Formula & Case & Theory & Remark & Result \\
\hline
bilayer of PtSSe (S-Pt-Se from the bottom) on GaS sliding from AbbA BcA to AbbA CaB stacking & stacking order: bottom → top, anions: uppercase, in-plane lattices: strained to match & r²SCAN+rVV10 & not checked against measurements; the shear stress is rough & peak interlayer shear stress (out of AbbA BcA stacking) 419 MPa \\
bilayer of GaSe-type Ga2SeTe (Se-Ga-Ga-Te from the bottom) sliding from AbbA BaaB to AbbA CbbC stacking & stacking sequence read from the bottom up, capital letters denote anions & LDA & not checked against measurements & peak interlayer shear stress (out of AbbA CbbC stacking) 355 MPa \\
HfSSe (S-Hf-Se from the bottom) on SnS₂ bilayer sliding from AbC AcB to AbC BaC stacking & stacking order: bottom → top, anions: uppercase, in-plane lattices: strained to match & LDA & not checked against measurements & ideal interlayer shear strength for sliding from AbC BaC stacking 467 MPa \\
bilayer BN (0° twist, sliding from Ab Bc to Ab Ca) & ε_biaxial = -2%, registry given bottom first, anions in caps & rev-vdW-DF2 & not checked against measurements & maximum interfacial shear stress between the sliding layers 256 MPa \\